CHC(C)O on Cu(111) was studied in rev-vdW-DF2, where its shortest bond from adsorbate C to surface Cu equals 1.90 Å, its longest C-C bond length within the adsorbate equals 1.50 Å, its C-H bond length within the adsorbate equals 1.11 Å and its C-O bond length within the adsorbate equals 1.22 Å.